Simulation summary

BLiO2 (#4)
functional: r²SCAN+rVV10
formation energy: -2.6 eV per atom
measured: BLiO2 (P21/c): formation enthalpy -1032.2 kJ/mol (298.15 K)

K2MgNi3O8 (C2/m)
functional: HSE06
theoretical band gap: 2.7 eV

tantalum ruthenium boride (Ta5RuB4) (#25)
functional: GGA-PBE
volume: 12 Å³ per atom

chalcopyrite BCuSe2
functional: HSEsol
theoretical least direct gap: 2.26 eV
density: 5.85 g/cm³

barium strontium tungsten oxide (Ba2SrWO6) (#12)
functional: PBEsol, Reuss's bound at 300 K
Reuss bulk modulus at 300 K by PBEsol: 107.5 GPa

Ba3ClInS4 (#140)
functional: GGA-PBE
formation energy: -1.8 eV per atom

V3TeCl7 (P3m1)
functional: r²SCAN+U+rVV10
largest atomic moment: 1.82 μB
magnetisation: 0.00 T
lead of parallel spins over the best other order: -3 meV per magnetic atom

lutetium zirconium cobalt boride (LuZrCo4B4) (#123)
functional: r²SCAN
theoretical band gap: 0.0 eV

lithium vanadium oxide (LiVO3) (#12)
functional: HSE06
bulk modulus in HSE06: 53 GPa
shear modulus in HSE06: 24 GPa
Young's modulus in HSE06: 62 GPa

BeF3O2P (#24)
functional: GGA-PBE
density: 1.75 g/cm³
energy above competing phases: -50 meV/atom
cohesive energy: 5.12 eV/atom

Mg2ScAlSe5 (P3m1)
functional: r²SCAN+rVV10
formation energy: -1.5 eV per atom

barium gold germanide (Ba2AuGe3) (#69)
functional: r²SCAN
magnetic moment: 0.0 μB per atom

scandium tungsten oxide (Sc2WO5) (#15)
functional: r²SCAN+U
largest atomic moment: 0.93 μB
magnetisation: 0.24 T
lead of parallel spins over the best other order: 1 meV per magnetic atom

Na5FeS4 (I-42m)
functional: r²SCAN
magnetic moment: 0.0 μB per atom

α-IrV
functional: GGA-PBE
bulk modulus: 274 GPa

manganese oxide (Mn7O8) (#225)
functional: r²SCAN+rVV10
magnetic moment: 0.2 μB per atom